First-principles data

r2SCAN meta-GGA gives a Ga atom (bonded to 4 O; 3.87 Å from the defect) at an O vacancy (charge 0; the missing O was bonded to 3 Ga; nearest metals Ga at 1.4 Å, Ga at 1.5 Å, Ga at 2.8 Å, Ga at 3.4 Å and Ga at 3.6 Å) in amorphous Ga-Zn oxide (Ga:Zn = 2:1) (remark: such values missed their lab check; a learned potential made the glass; includes a lasting rearrangement of the glass) a C_Q (e²qQ/h) of ⁷¹Ga of 15.4 MHz and an EFG asymmetry parameter η of 0.18.